Calculated properties

Within PBE0-D4//rev-vdW-DF2, the sublimation Rh2(C8H10F3N2)4(s) → Rh2(C8H10F3N2)4(g) (C8H10F3N2 has SMILES CC(C)(C)c1cc(C(F)(F)F)[n-]n1) (crystalline molecular solid, I41/a, 2 formula units per primitive unit cell, crystallographic disorder removed in the model) (remark: the same calculation in rev-vdW-DF2 missed its lab check on differences between like compounds) is found to have a magnitude of the static lattice energy (vibrations neglected) of 154.7 kJ/mol, an enthalpy of sublimation at 298 K, estimated as the static sublimation energy minus 2RT of 149.8 kJ/mol and a DFT-D4 dispersion term in the electronic sublimation energy of 177.0 kJ/mol.
the C–Al pair (neutral atoms, isolated) (lowest electronic state found, classical scattering, repulsive part of the potential, vs. center-of-mass energy) was studied in scalar-relativistic MP2 (remark: not checked against measurements), where its diffusion cross section at 100 eV equals 1.75 Å², its diffusion cross section at 300 eV equals 0.865 Å², its diffusion cross section at 1000 eV equals 0.358 Å² and its diffusion cross section at 3000 eV equals 0.126 Å².
the reaction 31 Ni(Me-amd)2(g) + 12 SiH4(g) → Ni31Si12(s) + 62 CH3NC(CH3)NCH2(g) + 55 H2(g) (Me-amd: N,N'-dimethylacetamidinate) was studied in CCSD(T) with measured sublimation enthalpies and rev-vdW-DF2's formation energy of the solid, where its reaction enthalpy ΔH at T = 298 K equals 33.03 eV.
An O vacancy (4.2 Å into the amorphous HfO2 from the electrode's outer plane; nearest its centre are O at 2.0 Å, Hf at 2.1 Å and O at 2.2 Å) in a stack of amorphous HfO2 capacitor with TiN(001) electrodes and 5.2 excess O atoms per nm² was studied in PBEsol on r2SCAN geometries (remark: atoms' shifts narrowly missed their lab check; one small model of the interface; the stack has a lower, rebuilt form; includes a wider rearrangement of the stack), where its initial-state O 1s binding energy shift due to the defect, for a single atom 2.0 Å from the defect centre equals -0.13 eV, its initial-state Hf 4f binding energy shift due to the defect, for a single atom 2.1 Å from the defect centre equals 0.33 eV, its initial-state O 1s binding energy shift due to the defect, for a single atom 2.2 Å from the defect centre equals 0.85 eV, its initial-state Hf 4f binding energy shift due to the defect, for a single atom 2.6 Å from the defect centre equals 0.09 eV, its initial-state O 1s binding energy shift due to the defect, for a single atom 2.7 Å from the defect centre equals 0.16 eV and its initial-state O 1s binding energy shift due to the defect, for a single atom 2.8 Å from the defect centre equals -0.18 eV.
B_i in monoclinic HfO2 (charge +3, atom: O with 1 B at 1.43 Å and 3 Hf at 2.18 to 2.32 Å, 1.4 Å from the defect) was studied in DFT-r2SCAN, where its O Bader charge q (ground state) equals -1.49 e and its O Bader charge variation ΔQ with respect to the perfect lattice equals -0.20 e.
Within HSE06 ΔSCF on r2SCAN geometries, the nearest metal to an H on metal at an O vacancy holding one H (charge -1; with two electrons trapped on metals) in amorphous oxide with a metal composition of In:Ga:Zn = 10:1:1 (remark: not checked against measurements; a learned potential made the glass; without the cell's charged background, about 0.2 eV higher per unit of positive charge; most sites may ionize in a larger cell; some sites include a lasting rearrangement of the glass; most sites are probably less stable than at charge +1) is found to have a mean In 3d core-level binding-energy shift over 7 In sites (relative to the In mean in the defect-free film) of 0.14 eV, an In 3d CLS (min. of 7 In sites, site BE minus average In BE in the defect-free film) of -0.03 eV and a shift in In 3d core-electron binding energy (ΔCEBE) from the In average of the film without defects, maximum of 7 indium sites of 0.37 eV.
Within PBE0-D3(BJ)//ωB97X-D3(BJ), the gas-phase dissociative ionization e⁻ + SiPh(OMe)2 → Si(OMe)2⁺ + Ph + 2 e⁻ (remark: not checked against measurements) is found to have a thermodynamic threshold energy at 0 K of 10.66 eV.
Within HSE06 on r2SCAN geometries, an O atom (bonded to 4 In; 3.67 Å from the defect) at interstitial H (charge -1; as a hydroxyl; nearest metals In at 2.7 Å, In at 2.9 Å, In at 2.9 Å, In at 3.0 Å and In at 3.2 Å) in amorphous In2O3 (remark: such values missed their lab check; a learned potential made the glass; the structure isn't a minimum in HSE06; it may ionize in a larger cell; metals trap two of the electrons, and in HSE06 such forms are almost never as stable as charge +1; includes a lasting rearrangement of the glass) is found to have a ¹⁷O quadrupolar coupling constant C_Q of -1.78 MHz.
the aqueous conversion of [Pb(H2O)6]²⁺ (distorted pentagonal pyramidal, singlet) to [Pb(H2O)3]²⁺ (trigonal pyramidal, singlet) (mass-balanced with liquid-phase water) was studied in r2SCAN-D4/SMD//B3LYP-D4 with no outer waters (remark: not checked against measurements), where its standard Gibbs energy change (ΔG°, 25 °C) equals 7.3 kJ/mol.
Within rev-vdW-DF2, I in place of one Cu atom 2.1 Å below the Cu(111) surface (remark: this method missed its lab check on pure metals; metastable, as a structure with a displaced host atom lies over 1 eV lower) is found to have a ΔE for host + HI(g) → host with I replacing one Cu + ½ H2(g) + Cu(s) of 2.24 eV and an E_segr from a like site at 4.1 Å depth to this site (negative if exothermic) of -0.17 eV.
Within r2SCAN+rVV10, polar orthorhombic (Pca21) HfO2 with Mg on 3.12% of the cation sites and compensating vacancies on 1.56% of the O sites (ε = +1% (biaxial), (001) film, Hf31MgO63 SQS supercell, uniform P reversal along the tetragonal-mediated path) (remark: the tetragonal structure is distorted) is found to have a volume per cation site at the transition state of 33.64 Å3 and a theoretical band gap Eg (at the transition state) of 4.72 eV.
Within PBEsol + dilute-defect thermodynamics, Mo_i in Mo3 Si1 in Pm-3n, No. 223 (in an interstitial hole (non-split), lowest formation energy among the sites found) (remark: not checked against measurements) is found to have an apparent defect formation energy at 300 °C, stoichiometric composition of 7.76 eV, an effective formation energy at 300 °C with 0.2 at.% excess Mo of 7.30 eV and an effective formation energy at 300 °C with 0.2 at.% excess Si of 8.21 eV.